First-principles data

Crystal  Symmetry  Theory  Remark  In₂GaSb₃–In₂GaP₃ mixing energy (C2/m endmembers as reference) [meV atom⁻¹]
In₄Ga₂Sb₅P  C2  PET-OMat-S (machine-learned potential)  doubtful  1.079
In₂GaSbP₂  C2/m  rMS-RPBEl  doubtful: it includes the strain energy of another functional's geometry  8.783
In₄Ga₂SbP₅  C2/m  r²SCAN+D4+SOC  doubtful: it includes the strain energy of another functional's geometry  13.60